Computed values

Formula, Case, Method, Remark, Calculated mean energy of the Ge s level in the gap above the valence band edge [eV], "Calculated low-energy edge of the Ge s gap level, E − E_V [eV]", Calculated E_top − E_VBM of the Ge s in-gap band [eV], Occupation of the in-gap Ge s state [%], Share on Ge of the Ge s level in the gap [%]
InGaZnO4 (R3m) containing 3.1×10²¹ cm⁻³ of Ge_Zn defects (25% of Zn sites), "Ga and Zn ordered into separate layers, periodic C_1h impurity centers in the neutral charge state, lattice vectors from r2SCAN before doping, SOC off", LAK on r²SCAN geometries, not checked against measurements; the host is distorted throughout the cell; the valence band edge is ill-defined, 1.61, 1.27, 1.77, 100, 32